C$_{7}$H$_{10}$N$_{2}$O$_{6}$ (C2/c); r2SCAN+rVV10; electron effective mass in a direction tilted 19 degrees from the perpendicular to the ab plane: 3.2 m_e; electron effective mass along a direction 19° from [100]: 10 m_e; m$_{e}$*[010]: 12 m_e